Calculated properties

## monoclinic HfO₂, niobium–fluorine defect pair (Nb_Hf–Fᵢ), charge +1, spin 1/2, about C1 symmetry, nucleus: F with 2 O at 2.09 to 2.34 Å and 3 Hf at 2.23 to 2.42 Å, part of the defect, 2.09 Å from the atom with the most spin
HSE06 results
net spin on the atom (in its Voronoi cell): 0.090 electrons
net s spin on the atom (in its PAW sphere): 0.004 electrons
net p spin on the atom (in its PAW sphere): 0.084 electrons